Relaxed structures from a DFT study of the reaction Al(CH3)2* → AlCH3* + CH3(g) (desorption of a radical) at a surface Sb atom on otherwise clean GaSb(110)

They can include metastable forms and reference structures, such as a clean host or a free molecule. Learned potentials proposed many of the starting structures, and made any amorphous part.

A slab (AlC3Ga30H21Sb30), relaxed in r2SCAN+rVV10 with the first 24 atoms held:
85
Lattice="12.9505 0 0 0 12.2098 0 0 0 27.5" pbc="T T F"
H 2.158 3.586 6
H 6.475 3.586 6
H 10.792 3.586 6
H 2.158 9.691 6
H 6.475 9.691 6
H 10.792 9.691 6
H 0 0.906 6.122
H 4.317 0.906 6.122
H 8.634 0.906 6.122
H 0 7.011 6.122
H 4.317 7.011 6.122
H 8.634 7.011 6.122
Ga 0 0 7.404
Ga 4.317 0 7.404
Ga 8.634 0 7.404
Sb 2.158 4.579 7.404
Sb 6.475 4.579 7.404
Sb 10.792 4.579 7.404
Ga 0 6.105 7.404
Ga 4.317 6.105 7.404
Ga 8.634 6.105 7.404
Sb 2.158 10.684 7.404
Sb 6.475 10.684 7.404
Sb 10.792 10.684 7.404
Ga 2.159 2.964 9.503
Ga 6.475 2.975 9.521
Ga 10.791 2.972 9.521
Ga 2.166 9.075 9.519
Ga 6.472 9.075 9.516
Ga 10.789 9.076 9.516
Sb -0.001 1.443 9.575
Sb 4.319 1.444 9.575
Sb 8.633 1.447 9.574
Sb 4.319 7.545 9.586
Sb 0.001 7.557 9.574
Sb 8.633 7.552 9.575
Sb 2.166 4.504 11.66
Sb 6.474 4.486 11.704
Sb 10.787 4.489 11.707
Ga 4.33 6.034 11.741
Ga 8.627 6.022 11.713
Ga 12.945 6.019 11.706
Sb 2.162 10.564 11.723
Sb 6.479 10.573 11.708
Sb 10.784 10.574 11.709
Ga 0 12.093 11.692
Ga 4.321 12.101 11.697
Ga 8.631 12.115 11.701
Sb 4.35 1.468 13.827
Sb 8.615 1.473 13.834
Sb 12.945 1.464 13.817
Ga 2.174 2.966 13.808
Ga 10.782 2.997 13.916
Sb 4.333 7.488 13.93
Sb 0.01 7.576 13.858
Sb 8.617 7.564 13.87
Ga 6.436 9.093 13.929
Ga 10.782 9.098 13.935
Ga 6.481 3.058 13.95
Ga 2.22 9.08 13.952
Ga 12.807 5.576 15.53
Ga 4.329 11.692 15.528
Ga 8.635 11.689 15.515
Ga 12.946 11.686 15.511
Ga 8.582 5.559 15.554
Sb 2.211 4.498 15.993
Ga 4.492 6.014 16.14
Sb 10.727 4.239 16.298
Sb 6.464 4.251 16.305
Sb 2.158 10.415 16.278
Sb 6.484 10.396 16.273
Sb 10.792 10.397 16.274
H 12.52 1.612 17.321
H 4.569 1.686 17.384
Al 2.06 2.323 17.501
C 4.273 7.074 17.792
H 3.357 7.664 17.762
H 5.122 7.751 17.91
C 0.34 1.626 18.099
C 3.771 1.631 18.132
H 0.434 0.622 18.524
H 3.696 0.603 18.497
H 4.238 6.402 18.652
H 12.887 2.275 18.886
H 4.123 2.248 18.969

A slab (AlC2Ga30H18Sb30, net moment 1 μB), relaxed in r2SCAN+rVV10 with the first 24 atoms held:
81
Lattice="12.9505 0 0 0 12.2098 0 0 0 27.5" pbc="T T F"
H 2.158 3.586 6
H 6.475 3.586 6
H 10.792 3.586 6
H 2.158 9.691 6
H 6.475 9.691 6
H 10.792 9.691 6
H 0 0.906 6.122
H 4.317 0.906 6.122
H 8.634 0.906 6.122
H 0 7.011 6.122
H 4.317 7.011 6.122
H 8.634 7.011 6.122
Ga 0 0 7.404
Ga 4.317 0 7.404
Ga 8.634 0 7.404
Sb 2.158 4.579 7.404
Sb 6.475 4.579 7.404
Sb 10.792 4.579 7.404
Ga 0 6.105 7.404
Ga 4.317 6.105 7.404
Ga 8.634 6.105 7.404
Sb 2.158 10.684 7.404
Sb 6.475 10.684 7.404
Sb 10.792 10.684 7.404
Ga 2.16 2.972 9.516
Ga 6.475 2.982 9.519
Ga 10.791 2.967 9.51
Ga 2.173 9.072 9.513
Ga 6.466 9.07 9.517
Ga 10.786 9.069 9.512
Sb 0.001 1.443 9.577
Sb 4.325 1.454 9.571
Sb 8.624 1.451 9.572
Sb 4.317 7.532 9.596
Sb 8.629 7.547 9.583
Sb 0.004 7.556 9.567
Sb 2.163 4.482 11.7
Sb 6.467 4.481 11.714
Sb 10.793 4.489 11.685
Ga 0.007 6.013 11.694
Ga 8.623 6.006 11.721
Sb 2.195 10.593 11.691
Sb 6.47 10.551 11.72
Sb 10.76 10.591 11.689
Ga 0.003 12.074 11.68
Ga 4.343 12.129 11.7
Ga 8.604 12.118 11.696
Ga 4.318 6.024 11.761
Sb 0.024 7.7 13.728
Sb 0.004 1.403 13.831
Sb 8.602 1.461 13.844
Ga 10.808 2.918 13.819
Sb 4.336 1.469 13.855
Ga 2.133 2.944 13.862
Sb 8.628 7.541 13.89
Ga 2.251 9.128 13.913
Ga 6.424 9.054 13.945
Ga 10.764 9.135 13.918
Ga 6.473 3.055 13.962
Sb 4.308 7.457 13.965
Ga -0.001 11.638 15.537
Ga 4.323 11.672 15.53
Ga 8.631 11.667 15.518
Ga 8.505 5.598 15.671
Ga 0.034 6.08 15.7
Sb 2.145 4.417 16.049
Sb 10.879 4.401 16.028
Ga 4.401 5.986 16.21
Sb 6.411 4.216 16.347
Sb 2.168 10.378 16.285
Sb 6.479 10.378 16.277
Sb 10.78 10.369 16.288
Al 0.049 4.435 17.682
C 4.236 7.072 17.849
H 3.293 7.62 17.853
H 5.058 7.787 17.907
H 4.275 6.415 18.72
C 12.917 4.283 19.617
H 12.947 3.231 19.912
H 11.997 4.72 20.007
H 0.817 4.788 20.079

A slab (AlC2Ga30H18Sb30, net moment 1 μB), relaxed in r2SCAN+rVV10 with the first 24 atoms held:
81
Lattice="12.9505 0 0 0 12.2098 0 0 0 27.5" pbc="T T F"
H 2.158 3.586 6
H 6.475 3.586 6
H 10.792 3.586 6
H 2.158 9.691 6
H 6.475 9.691 6
H 10.792 9.691 6
H 0 0.906 6.122
H 4.317 0.906 6.122
H 8.634 0.906 6.122
H 0 7.011 6.122
H 4.317 7.011 6.122
H 8.634 7.011 6.122
Ga 0 0 7.404
Ga 4.317 0 7.404
Ga 8.634 0 7.404
Sb 2.158 4.579 7.404
Sb 6.475 4.579 7.404
Sb 10.792 4.579 7.404
Ga 0 6.105 7.404
Ga 4.317 6.105 7.404
Ga 8.634 6.105 7.404
Sb 2.158 10.684 7.404
Sb 6.475 10.684 7.404
Sb 10.792 10.684 7.404
Ga 2.165 2.965 9.508
Ga 6.476 2.988 9.532
Ga 10.786 2.961 9.504
Ga 2.18 9.071 9.514
Ga 6.468 9.085 9.522
Ga 10.775 9.067 9.511
Sb 0.001 1.439 9.571
Sb 4.331 1.44 9.585
Sb 8.621 1.437 9.586
Sb 4.327 7.544 9.587
Sb 0.003 7.573 9.561
Sb 8.618 7.555 9.578
Sb 2.173 4.529 11.65
Sb 10.786 4.535 11.641
Ga 12.947 12 11.627
Sb 6.472 4.511 11.72
Ga 8.626 6.05 11.735
Ga 0.008 6.055 11.699
Sb 10.752 10.543 11.716
Sb 2.197 10.551 11.717
Ga 4.342 12.099 11.714
Ga 8.607 12.092 11.713
Ga 4.323 6.061 11.762
Sb 6.473 10.513 11.761
Sb 0.003 1.442 13.658
Ga 10.808 2.953 13.74
Sb 4.323 1.471 13.836
Sb 8.617 1.465 13.834
Ga 2.135 2.97 13.769
Sb 0.03 7.687 13.819
Ga 6.471 3.027 13.926
Sb 4.271 7.439 14.009
Sb 8.677 7.508 13.966
Ga 6.436 8.999 14.009
Ga 2.239 9.178 14.019
Ga 10.789 9.182 14.028
Ga 0.019 5.66 15.411
Ga 8.651 11.694 15.546
Ga 8.53 5.441 15.636
Ga 4.316 11.703 15.555
Ga 0.008 12.159 15.82
Sb 2.047 4.203 16.112
Sb 10.92 4.224 16.098
Ga 4.405 5.876 16.206
Sb 6.408 4.118 16.348
Sb 6.483 10.408 16.283
Sb 2.091 10.564 16.318
Sb 10.875 10.558 16.322
Al 0.069 2.469 17.107
H 3.149 7.498 17.747
C 4.094 6.957 17.824
H 4.903 7.684 17.926
H 4.075 6.317 18.707
C 12.898 2.222 19.043
H 12.047 1.586 19.298
H 0.853 1.752 19.436
H 12.766 3.185 19.546
